{"formula": "CoTaS4", "sg": "#31", "xc": "r2SCAN+rVV10", "E_coh (SOC) [eV per atom]": 5.03}
{"formula": "HfZrO4", "sg": "#65", "xc": "r2SCAN", "E_coh (SOC) [eV per atom]": 7.55}
{"formula": "AlTaO4", "sg": "#12", "xc": "r2SCAN", "E_coh (SOC) [eV per atom]": 6.94}
{"formula": "rhombohedral WS2", "xc": "r2SCAN+rVV10", "E_coh (SOC) [eV per atom]": 5.60, "experiment": "WS2 (P63/mmc): cohesive energy = 5.78 eV per atom"}
{"formula": "WO(SO4)2", "sg": "#14", "xc": "r2SCAN+rVV10", "E_coh (SOC) [eV per atom]": 4.90}